DFT results

With r2SCAN, we obtain for an O atom (of a hydroxyl; neighbours Zn at 1.95 Å (which has 4 O), Zn at 1.95 Å (4 O), In at 2.64 Å (4 O); H at 0.979 Å; 0.98 Å from the defect) at interstitial H (charge -1; as a hydroxyl; nearest metals Zn at 2.3 Å, Zn at 2.4 Å, Ga at 2.6 Å, Zn at 2.8 Å and Ga at 3.1 Å) in amorphous In-Ga-Zn-O (In:Ga:Zn = 1:2:1) (remark: not checked against measurements; a learned potential made the glass; metals trap two of the electrons, and in HSE06 such forms are almost never as stable as charge +1; without the cell's charged background, about 0.2 eV higher per unit of positive charge; with the core hole its sign may differ) an O 1s BE shift (initial state only) vs. mean O BE of the defect-free film of 0.10 eV and an initial-state chemical shift of the O 1s XPS binding energy from the same atom's defect-free value of -0.52 eV. With r2SCAN, we obtain for an O atom (bonded to 1 In and 2 Ga; 3.19 Å from the defect) at interstitial H (charge -1; as a hydroxyl; nearest metals Ga at 2.6 Å, Ga at 2.7 Å, In at 2.9 Å, Ga at 3.0 Å and Ga at 3.4 Å) in amorphous InGaZnO$_{4}$ (remark: not checked against measurements; a learned potential made the glass; metals trap two of the electrons, and in HSE06 such forms are almost never as stable as charge +1; includes a lasting rearrangement of the glass; without the cell's charged background, about 0.2 eV higher per unit of positive charge; with the core hole its sign may differ) an O 1s BE shift (initial state only) vs. mean O BE of the defect-free film of 0.34 eV and an initial-state chemical shift of the O 1s XPS binding energy from the same atom's defect-free value of -0.08 eV. With r2SCAN, we obtain for an O atom (bonded to 3 In and 1 Ga; 3.07 Å from the defect) at an O vacancy holding one H (charge +1; as H on metal; the missing O was bonded to 1 In and 2 Zn; nearest metals Zn at 1.9 Å, Zn at 2.0 Å, In at 2.1 Å, In at 3.3 Å and Ga at 3.4 Å) in amorphous In-Ga-Zn-O (In:Ga:Zn = 3:1:2) (remark: not checked against measurements; a learned potential made the glass; without the cell's charged background, about 0.2 eV higher per unit of positive charge; with the core hole its sign may differ) an O 1s BE shift (initial state only) vs. mean O BE of the defect-free film of 0.63 eV and an initial-state chemical shift of the O 1s XPS binding energy from the same atom's defect-free value of 0.23 eV. With r2SCAN, we obtain for an O atom (bonded to 3 In; 3.43 Å from the defect) at an O vacancy (charge 0; the missing O was bonded to 4 In; nearest metals In at 1.7 Å, In at 1.9 Å, In at 2.3 Å, In at 2.4 Å and Ga at 3.5 Å) in In-Ga-O in the amorphous phase (In:Ga at. ratio 2:1) (remark: not checked against measurements; a learned potential made the glass; it may ionize in a larger cell; with the core hole its sign may differ) an O 1s BE shift (initial state only) vs. mean O BE of the defect-free film of -0.20 eV and an initial-state chemical shift of the O 1s XPS binding energy from the same atom's defect-free value of -0.10 eV. Calculations on an O atom (bonded to 3 Ga and 1 Zn; to 2 Ga and 1 Zn without the defect; 3.65 Å from the defect) at an O vacancy holding two H (charge +2; as one H on metal and a hydroxyl; the missing O was bonded to 3 Ga; nearest metals Ga at 1.5 Å, Zn at 2.9 Å, Ga at 3.0 Å, Ga at 3.0 Å and Ga at 3.0 Å) in amorphous In-Ga-Zn-O (In:Ga:Zn = 1:4:1) with r2SCAN (remark: not checked against measurements; a learned potential made the glass; includes a lasting rearrangement of the glass; without the cell's charged background, about 0.2 eV higher per unit of positive charge; with the core hole its sign may differ) yield an O 1s BE shift (initial state only) vs. mean O BE of the defect-free film of 0.24 eV and an initial-state chemical shift of the O 1s XPS binding energy from the same atom's defect-free value of 0.65 eV. Calculations on an O atom (bonded to 4 Zn; 3.78 Å from the defect) at interstitial H (charge +1; as a hydroxyl; nearest metals Zn at 2.3 Å, Zn at 2.4 Å, Zn at 2.4 Å, Ga at 2.6 Å and Zn at 3.1 Å) in Ga-Zn-O in the amorphous phase (Ga:Zn at. ratio 1:5) with r2SCAN (remark: not checked against measurements; a learned potential made the glass; includes a lasting rearrangement of the glass; without the cell's charged background, about 0.2 eV higher per unit of positive charge; with the core hole its sign may differ) yield an O 1s BE shift (initial state only) vs. mean O BE of the defect-free film of -0.25 eV and an initial-state chemical shift of the O 1s XPS binding energy from the same atom's defect-free value of 0.43 eV. Calculations on an O atom (bonded to 1 In and 3 Zn; 2.74 Å from the defect) at an O vacancy holding one H (charge +1; as H on metal; the missing O was bonded to 2 In and 2 Zn; nearest metals Zn at 1.9 Å, In at 2.1 Å, In at 2.2 Å, Zn at 2.7 Å and Zn at 3.4 Å) in In-Zn-O in the amorphous phase (In:Zn at. ratio 1:2) with r2SCAN (remark: not checked against measurements; a learned potential made the glass; includes a lasting rearrangement of the glass; without the cell's charged background, about 0.2 eV higher per unit of positive charge; with the core hole its sign may differ) yield an O 1s BE shift (initial state only) vs. mean O BE of the defect-free film of 0.17 eV and an initial-state chemical shift of the O 1s XPS binding energy from the same atom's defect-free value of 0.21 eV. With r2SCAN, we obtain for an O atom (bonded to 3 Ga; 2.96 Å from the defect) at an O vacancy (charge 0; the missing O was bonded to 1 In and 2 Ga; nearest metals Ga at 1.5 Å, In at 1.9 Å, Ga at 2.4 Å, In at 3.2 Å and Ga at 3.6 Å) in In-Ga-O in the amorphous phase (In:Ga at. ratio 1:2) (remark: not checked against measurements; a learned potential made the glass; with the core hole its sign may differ) an O 1s BE shift (initial state only) vs. mean O BE of the defect-free film of -0.20 eV and an initial-state chemical shift of the O 1s XPS binding energy from the same atom's defect-free value of -0.27 eV.